* otherwise hydrogen-terminated Si(110) surface, band of the antisymmetric C-H stretch of CH3 bonded to Si (2 modes per cell) at the reacting site after the step SiH3CH3(g) → SiH2CH3* + H* (at two bonded surface atoms (bare Si and bare Si)), 1.3 nm² surface cell: r²SCAN+rVV10 (remark: the product may have lower forms) mean length of the bonds involved in the stretch 1.093 Å, k_∥ (Cartesian, interatomic, along the bond) 30.4 eV/Å²
* amorphous SiO2 with 4.1 OH per nm², band of the O-H stretch of hydrogen-bonded OH bonded to Si (the highest in wavenumber of 3 such; one mode per cell) at the reacting site after the step O-H* + SiMe3(NMe2) → O-SiMe2(NMe2)* + CH4, 1.5 nm² cell: r²SCAN+rVV10 (remark: one small patch, and a learned potential made the glass; the product may have lower forms) mean length of the bonds involved in the stretch 0.982 Å, HB length (H...O) 1.79 Å